1. CrNi2PtN in P4/mmm: PET-OMat-S (machine-learned potential) (remark: doubtful: the cell and its end members may not have kept one structure) energy of mixing from Ni3PtN and Cr3PtN in the Pm-3m structure -15.42 meV/atom